DFT results

- clean amorphous InGaZnO4, surface Zn atom (bonded to 3 O, and to Cl of the adsorbate; 1.7 Å below the adsorbate-free surface's top heavy atom) beside reacted Si2Cl6 (split into Cl5Si2 (on O and Zn) and Cl (on Ga)), adsorbed at a surface density of 0.86 × 10¹⁴ per cm²: HSE06 ΔSCF on r²SCAN+rVV10 geometries (remark: its lab check passed, but had no case like this; one small patch, and a learned potential made the glass; its calibration, in a metal, may not carry over; other products may be lower) BE(Zn 2p3/2) relative to E_vac of the surface prior to adsorption (single-line experimental calibration) 1027.81 eV
- hydroxylated wurtzite ZnO(0001) with a bridging OH density of 5.6 × 10¹⁴ cm⁻², surface Zn atom (bonded to 4 O; 1.3 Å below the adsorbate-free surface's top heavy atom; one of 2 alike) beside the adsorbed product of the step O-ZnEt* + O3 → O-Zn(OOOEt)* (earlier: ZnEt2 binds at O-H and loses Et as C2H6), adsorbed at a surface density of 0.92 × 10¹⁴ per cm²: PBEsol ΔSCF on r²SCAN+rVV10 geometries (remark: its lab check passed, but had no case like this; the slab has an unscreened polarization field; the slab's own field lowers the top's lines by roughly 0.2 eV against the substrate's; its calibration, in a metal, may not carry over; the product may have lower forms) BE(Zn 2p3/2) relative to E_vac of the surface prior to adsorption (single-line experimental calibration) 1024.37 eV